DFT results

Q: What does DD-PBE0 on HSE06 geometries give for the F–As complex (Fᵢ–As_{Si}) in diamond cubic Si (charge +1, spin 1/2, about Cs symmetry, nucleus: Si with 4 Si at 2.35 to 2.36 Å, 4.4 Å from the atom with the most spin) (remark: this charge is never the stable one; probably depends on the cell's size)?
A: The spin-up minus spin-down electron count in the atom's Voronoi cell is 0.003 electrons.